First-principles data

We ran TPSS on Ga3AlAsBi3 (space group Pmm2) and found that its ΔE_f is 0.0 eV atom⁻¹. When hexagonal vanadium disilicide (uniaxial strain ε = +2.4% along [11-20]) is calculated with DFT (r2SCAN), the average DOS within approximately ±0.2 eV of the Fermi level is 0.527 states/eV per atom, the E_strain is 8.105 meV/atom and the applied uniaxial stress (σ > 0 for tension) is 8.497 GPa. We ran hybrid DFT (HSE06) on Mg2 Pb1 Ti1 (space group C2/m, #12) and found that its cell volume per atom is 20 Å³/atom. We ran vdW-DF2 on cubic inverse perovskite Ba3SnN and found that its Hill-averaged Poisson ratio is 0.314, its isotropic aggregate V_P is 3.164 km/s, its v_t (polycrystal) is 1.648 km/s and its Debye temperature from elastic constants is 165.5 K. We ran r2SCAN+rVV10 on Ag2 Li1 Si1 (space group Fm-3m, #225) (constrained to the LiCu2Si lattice) and found that its average DOS within approximately ±0.2 eV of the Fermi level is 0.183 states/eV per atom and its average electron speed at the Fermi level is 12.99 10⁵ m/s. We ran hybrid DFT (HSE06) on Al1 As2 Ga4 P3 (space group R3m, #160) (biaxial ε_∥ = +1.5%, (10-10) plane) and found that its calculated direct gap E_g,dir is 1.949 eV. When ZrCuAg (space group P4/nmm) is calculated with DFT (LDA), the cell volume per atom is 16 Å³/atom. When Ag5 Sn1 (space group R32, #155) is calculated with MACE-MPA-0 (machine-learned potential), the elastic stiffness coefficient c44 is 18.46 GPa, the Hill-averaged Poisson ratio is 0.366, the isotropic aggregate V_P is 3.057 km/s, the v_t (polycrystal) is 1.407 km/s and the Debye temperature from elastic constants is 177.0 K. We ran DFT (LDA) on Ba1 Ge2 La1 Rh2 (space group P4mm, #99) and found that its average DOS within approximately ±0.2 eV of the Fermi level is 0.628 states/eV per atom. We ran hybrid DFT (HSE06) on In7 Pd5 (space group I4mm, #107) and found that its calculated E_gap is 0.0 eV. We ran DFT-PBEsol on MgCaSe2 (space group R3m) and found that its effective mass of electrons is 0.23 m_0. We ran DFT (r2SCAN) on Ca1 O8 Sb2 Sn1 (space group Cmmm, #65) and found that its ΔE_f is -1.9 eV atom⁻¹. We ran hybrid DFT (HSE06) on Cu1 Ru1 W2 (space group Cmmm, #65) and found that its average DOS within approximately ±0.2 eV of the Fermi level is 0.401 states/eV per atom. When C3 Nb1 Ti1 W1 (space group P3m1, #156) (constrained to the NbWSiC3 lattice) is calculated with DFT-PBEsol, the lowest zone-center optical phonon frequency (negative if imaginary) is 48.58 1/cm. We ran PET-OMat-S (machine-learned potential) on NbRuNiAl (space group F-43m) and found that its elastic stiffness coefficient c11 is 194.4 GPa, its elastic stiffness coefficient c12 is 195.3 GPa and its elastic stiffness coefficient c44 is 78.38 GPa. When Ag6 Au1 Cu2 Sn3 (space group C2/m, #12) is calculated with SOGGA, the average DOS within approximately ±0.4 eV of the Fermi level is 0.301 states/eV per atom.